{"compound": "Nb₉Ta", "space_group": "P4/mmm", "method": "r2SCAN", "a-axis lattice constant [angstrom]": 3.301, "length of lattice vector c [angstrom]": 16.51, "density [g/cm³]": 9.388, "nearest-neighbor distance averaged over all atoms [angstrom]": 2.856}